| Formula | Space group | Functional | Mean atoms-in-molecules (AIM) basin volume for Sr [Å3] | Mean atoms-in-molecules (AIM) basin volume for La [Å3] | Mean atoms-in-molecules (AIM) basin volume for Au [Å3] | Mean atoms-in-molecules (AIM) basin volume for Te [Å3] |
|---|---|---|---|---|---|---|
| SrLaAuTe3 | Cmcm | r2SCAN+rVV10 | 20.8 | 22.6 | 26.8 | 40.8 |